- Cu6BiSbSe8 (Amm2, #38): r²SCAN average distance d_avg from Bi to the 4 nearest atoms 2.802 Å
- Al8P5Bi3 (Pm, #6): HSE06 average distance d_avg from Bi to the 4 nearest atoms 2.671 Å
- AgSi2Bi3 (Cc, #9): r²SCAN average distance d_avg from Bi to the 4 nearest atoms 2.747 Å